r2SCAN meta-GGA run on BeCa3N2O (space group P4/mmm, tetragonal) finished: hole effective mass (harmonic mean over directions) = 0.753 mₑ
DFT (PBEsol) run on Al2InScN4 (space group C2/m, monoclinic) (remark: doubtful) finished: hole effective mass (harmonic mean over directions) = 0.529 mₑ
HLE17 run on CaBeSi2N4 (space group I-4) finished: hole effective mass (harmonic mean over directions) = 4.308 mₑ
r2SCAN meta-GGA run on InGa3Zn2O8 (space group R-3m, rhombohedral) (remark: doubtful) finished: hole effective mass (harmonic mean over directions) = 1.978 mₑ
OFR2 run on Sn2PtSeS5 (space group Cm) (remark: doubtful) finished: hole effective mass (harmonic mean over directions) = 1.227 mₑ
r²SCAN+SOC run on Au2Cs3I (space group Immm, orthorhombic) (remark: doubtful) finished: hole effective mass (harmonic mean over directions) = 1.273 mₑ
MS0 run on ordered In0.2Al0.8P (space group R3m, rhombohedral) finished: hole effective mass (harmonic mean over directions) = 0.398 mₑ
optB88-vdW run on Ba6SeSTe4 (space group C2/m, monoclinic) finished: hole effective mass (harmonic mean over directions) = 0.443 mₑ
r²SCAN+SOC run on LaCaS2F (space group P4/nmm, tetragonal) (remark: doubtful) finished: hole effective mass (harmonic mean over directions) = 1.398 mₑ
DFT (PBEsol) run on Bi3Al3KCs2H3 (space group R3, rhombohedral) finished: hole effective mass (harmonic mean over directions) = 0.103 mₑ, VRH shear modulus G = 14.57 GPa, Young's modulus E in the Hill approximation = 36.34 GPa, highest zone-center phonon frequency of the computed cell = 1559 1/cm, ΔE_mix vs. P3m1 CsAlBiH and P3m1 KAlBiH = 2.081 meV per atom, VRH Poisson's ratio = 0.247
AK13 run on AlGaSTeSe (space group P1, triclinic) finished: hole effective mass (harmonic mean over directions) = 0.818 mₑ
r2SCAN meta-GGA run on ZnHgCdMgS4 (space group Pm, monoclinic) (remark: doubtful) finished: hole effective mass (harmonic mean over directions) = 0.416 mₑ
r2SCAN meta-GGA run on CdKSbBr3Cl3 (space group P1, triclinic) (remark: doubtful) finished: hole effective mass (harmonic mean over directions) = 2.352 mₑ
DFT-LDA run on BeLi2Si (space group F-43m, cubic) (remark: doubtful: the gap is so narrow that the bands may be inverted) finished: hole effective mass (harmonic mean over directions) = 0.116 mₑ
r2SCAN meta-GGA run on NaCsGe2F6 (space group Pm, monoclinic) (remark: doubtful) finished: hole effective mass (harmonic mean over directions) = 1.935 mₑ
LAK run on GaB2P3 (space group P3m1, trigonal) finished: hole effective mass (harmonic mean over directions) = 0.297 mₑ
r2SCAN meta-GGA run on Nb2Se5 (space group Fdd2, orthorhombic) (remark: doubtful: this method may have relaxed the cell to another structure than the given one) finished: hole effective mass (harmonic mean over directions) = 1.308 mₑ
DFT-LDA run on PbB2ZrS6 (space group R-3) finished: hole effective mass (harmonic mean over directions) = 0.508 mₑ
r²SCAN+D4 run on GaAlAg2S4 (space group I-4, tetragonal) finished: hole effective mass (harmonic mean over directions) = 0.758 mₑ
r²SCAN+D3(BJ) run on H2As2ZrO6 (space group P-3m1) finished: hole effective mass (harmonic mean over directions) = 1.976 mₑ
DFT (PBEsol) run on CaSrNBr (space group R-3m, rhombohedral) (remark: doubtful) finished: hole effective mass (harmonic mean over directions) = 2.260 mₑ
r2SCAN meta-GGA run on rubidium hexafluorozirconate (Rb2ZrF6) (space group Fm-3m, cubic) (remark: doubtful) finished: hole effective mass (harmonic mean over directions) = 7.097 mₑ
DFT-LDA run on ZnLiKTe2 (space group I-4m2, tetragonal) (remark: doubtful) finished: hole effective mass (harmonic mean over directions) = 0.644 mₑ
r2SCAN meta-GGA run on InB3As2Sb2 (space group C2, monoclinic) (remark: doubtful: the gap is so narrow that the bands may be inverted) finished: hole effective mass (harmonic mean over directions) = 0.150 mₑ
r2SCAN meta-GGA run on In5AlAs6 (space group Pmm2) finished: hole effective mass (harmonic mean over directions) = 0.080 mₑ
DFT (PBEsol) run on AgNaTe (space group P4/nmm, tetragonal) finished: hole effective mass (harmonic mean over directions) = 0.153 mₑ, VRH shear modulus G = 12.94 GPa, Young's modulus E in the Hill approximation = 34.34 GPa, C11 = 64.61 GPa, C12 = 10.90 GPa
DFT (PBEsol) run on MgZn2BaSi2O8 (space group P-3, trigonal) (remark: doubtful) finished: hole effective mass (harmonic mean over directions) = 3.867 mₑ
AM05 run on InHg2KSe4 (space group I222, orthorhombic) finished: hole effective mass (harmonic mean over directions) = 1.402 mₑ
r2SCAN meta-GGA run on SnZn4Se5 (space group I-4m2) finished: hole effective mass (harmonic mean over directions) = 0.835 mₑ
rev-vdW-DF2 run on Rb2Ca2SbBi (space group P4mm) (remark: doubtful) finished: hole effective mass (harmonic mean over directions) = 2.508 mₑ
mBJ run on CdHe2SnF6 (space group Fm-3m, cubic) (remark: doubtful) finished: hole effective mass (harmonic mean over directions) = 1.221 mₑ
HSE06 hybrid DFT run on HgNa2SiS2Se2 (space group Fmm2, orthorhombic) (remark: doubtful) finished: hole effective mass (harmonic mean over directions) = 0.993 mₑ